At the GGA-PBE level, substitutional O (OC) in a sheet of carbon (1 out of 32) shows a calculated largest energy gap near the Fermi level of 0.578 eV and a calculated energy of the lowest unoccupied state relative to the highest occupied state of 0.514 eV.